formula  case  functional  E_f [eV]
beta-Ge3N4  neutral N interstitial (N_i), 28-atom cell, Ge-rich  PET-OMat-S (machine-learned potential)  4.7